DFT results

Within r²SCAN on HSE06 geometries, Ca on Al's site next to F on O's site in alpha-Al2O3 (R-3c) (charge +1, spin 1/2, about C1 symmetry, nucleus: O with 4 Al at 1.87 to 2.17 Å and 1 O at 2.12 Å, with the most spin) (remark: in a test radical the isotropic part was over 25% off the all-electron value) is found to have an isotropic ¹⁷O hyperfine coupling a of -77.9 MHz and an axial ¹⁷O hyperfine coupling b (A∥ = a + 2b) of -72.7 MHz.